DFT results

- Σ9 (111)/(-1-15)[1-10] asymmetric tilt grain boundary in diamond-cubic Si: r²SCAN largest interstitial void radius, measured to the nearest nucleus 2.65 angstrom
- Σ57 (445)[1-10] symmetric tilt grain boundary in fcc Cu: r²SCAN (remark: a lower structure may exist; may depend on the cell's size) largest interstitial void radius, measured to the nearest nucleus 1.92 angstrom
- asymmetric 22.6° grain boundary (13 -11 3)/(7 13 -9) (Σ13) in fluorite CoSi2: r²SCAN largest interstitial void radius (void center to nearest nucleus) 2.30 angstrom
- asymmetric 54.0° grain boundary (-2 -11 8)/(-4 -1 2) (Σ63) in CsCl-type RuAl: r²SCAN (remark: a lower structure may exist) largest interstitial void radius (void center to nearest nucleus) 2.08 angstrom
- Σ93 (825)[11-2] symmetric tilt grain boundary in fcc Rh: r²SCAN largest interstitial void radius, measured to the nearest nucleus 2.19 angstrom
- MoSi2 (C11b), (104)[010] symmetric tilt grain boundary: r²SCAN largest interstitial void radius, measured to the nearest nucleus 2.10 angstrom
- Σ9 (221)[1-10] symmetric tilt grain boundary in bcc Mo: r²SCAN largest interstitial void radius, measured to the nearest nucleus 2.11 angstrom
- asymmetric 101° grain boundary (-1 -2 0)/(0 2 1) in C49 ZrSi2: r²SCAN largest interstitial void radius (void center to nearest nucleus) 2.35 angstrom
- Σ31 (651)[-111] symmetric tilt grain boundary in fcc Ir: r²SCAN largest interstitial void radius, measured to the nearest nucleus 2.17 angstrom
- Σ5 (430)/(100)[001] asymmetric tilt boundary in an fcc Al bicrystal: r²SCAN largest interstitial void radius, measured to the nearest nucleus 2.30 angstrom
- Σ83 (735)[11-2] symmetric tilt grain boundary in CsCl-type RhAl: r²SCAN largest interstitial void radius, measured to the nearest nucleus 2.20 angstrom
- asymmetric 40.5° grain boundary (5 -14 3)/(-5 -13 6) (Σ23) in bcc W: r²SCAN largest interstitial void radius (void center to nearest nucleus) 2.15 angstrom
- the Σ5 (210)[001] symmetric tilt grain boundary in fluorite NiSi2: r²SCAN (remark: a lower structure may exist) largest interstitial void radius, measured to the nearest nucleus 2.45 angstrom